First-principles data

| crystal | system | theory | remark | length of the new Ru-H bond in the product [angstrom] |
|---|---|---|---|---|
| methylated amorphous SiO2 (a model of SiOCH), with 2.8 Si-CH3 and 1.4 OH per nm², carrying the product of O-H* + Ru(C6H6)(chd) → O-Ru(C6H6)(chd·H)* | reaction Ru(C6H6)(chd·H)* + H2 → RuH(C6H6)* + chd·H2, 1.45 nm² cell | r2SCAN+rVV10 | one patch of a glass that a learned potential made; the slab may have a lower form | 1.60 |
| amorphous TiO2 (4.1 OH/nm²) after the reaction O-H* + Ru(PhEt)(Et-chd) → O-Ru(PhEt)(Et-chd·H)* | reaction Ru(PhEt)(Et-chd·H)* + H2 → RuH(PhEt)* + Et-chd·H2, 1.46 nm² cell | r2SCAN+rVV10 | one patch of a glass that a learned potential made; the precursor's own reaction is doubtful | 1.62 |